Computed values

Within DD-PBE0 on HSE06 geometries, Ga on In's site next to Ga on In's site in bixbyite In2O3 (Ia-3) (charge +1, spin 1/2, on the In site with 6 O at a mean 2.18 Å and the In site with 6 O at a mean 2.19 Å, about C1 symmetry, nucleus: In with 6 O at 2.13 to 2.21 Å, 2.19 Å from the atom with the most spin) (remark: the isotropic part lacks core polarization) is found to have an isotropic part of the ¹¹⁵In hyperfine interaction of -113 MHz and an axial hyperfine parameter b for indium-115 (with A∥ = a + 2b) of -3.12 MHz.

Within r²SCAN on r²SCAN+rVV10 geometries, the reaction Si-O + H2 → Si-H + H-O of one molecule with one Si-O bond in amorphous-phase MgSiO3 (at the bond with the lowest transition state found) (remark: barely checked against measurements; a learned potential made the glass; probably about 0.2 eV too low, to judge by coupled cluster on molecules; the search is unsure in glasses with a metal) is found to have an Ea (from the molecule's lowest state next to the bond) of 1.51 eV.

Within DFT-PBEsol, gadolinium-doped Hf0.5Zr0.5O2 in the polar Pca2_1 phase, Gd on 12.5% of cation sites with compensating V_O on 3.12% of O sites (clamped to the polar phase's (111) plane at +2% biaxial strain, in its own lowest orientation, one quasi-random Hf14Zr14Gd4O62 cell) (remark: not checked against measurements; the polar phase is strongly distorted; the best-oriented polar phase is strongly distorted) is found to have an energy difference from the polar Pca2_1 film, E − E_film(Pca2_1) of 0.0 meV per formula unit.

Within r²SCAN+rVV10, the SeMoS/SMoSe bilayer of Janus MoSSe in the AbA BcB configuration (at -2% biaxial strain, sites lettered from the bottom, anions in capitals) (remark: not checked against measurements) is found to have a calculated bandgap of 1.22 eV.

Within HSE06 on r²SCAN geometries, an O atom (bonded to 3 Ga at 1.82 to 1.92 Å) (the higher in coupling of 2 such) in amorphous Ga-Zn mixed oxide with a molar Ga-to-Zn ratio of 5:1 (defect-free, quenched sample 4) (remark: such values missed their lab check; a learned potential made the glass) is found to have a ¹⁷O C_Q of 5.90 MHz.

the F-43m InSb host with aluminum incorporated at 3.12% of the indium lattice positions (4.5×10²⁰ cm⁻³) (periodic array of neutral dopants, at the undoped r2SCAN+rVV10 lattice, no spin-orbit coupling) was studied in HSE06 on r²SCAN geometries (remark: not checked against measurements), where its Ω_cell × rms electron–dopant matrix element Mkk′ for k and k′ 0.83 Å⁻¹ apart at 0.74 eV from the band edge equals 33 eV Å³.

Cu_i diffusion in ruthenium monosilicide (Pm-3m) was studied in RPBE on r²SCAN geometries (remark: not checked against measurements), where its migration barrier in all three dimensions equals 0.55 eV and its formation energy of the highest transition state for Cu migration, referenced to bulk Cu equals 6.51 eV.

Within r²SCAN ΔSCF, the O atom (of those within 4 Å) whose 1s level changes most at interstitial H (charge -1) in amorphous phase of In-Ga-Zn-O with 10:1:1 cation stoichiometry (remark: not checked against measurements; a learned potential made the glass; some sites aren't minima in HSE06; some sites include a lasting rearrangement of the glass; most sites probably have a lower form) is found to have an O 1s ΔBE spread (1σ over 28 sites) of 0.42 eV.